Calculated properties

Ca$_{2}$IrBiO$_{6}$ (space group R$\bar{3}$); DFT-HSE06 (remark: doubtful: the run may have ended in a false, metastable or unconverged electronic or spin state); lowest optical phonon frequency at Γ (imaginary shown as negative) 124.9 1/cm
Au$_{2}$In$_{2}$Sb (space group P$\bar{3}$m1), biaxially strained by -2% in the (0001) plane; DFT-PBEsol; mean biaxial stress (tension positive) -0.690 GPa
V3PdCu (space group I4mm); PET-OMat-S (machine-learned potential); elastic constant C$_{44}$ 48.11 GPa; Hill-averaged Poisson ratio 0.370; longitudinal wave velocity of the polycrystalline aggregate 5.522 km s⁻¹; v$_{t}$ (polycrystal) 2.507 km s⁻¹; Θ$_{D}$ (elastic) 353.5 K
Ge$_{2}$H$_{6}$O$_{2}$S (space group Cmcm); r2SCAN+D3(BJ)-ATM; cell volume per atom 14.1 A^3/atom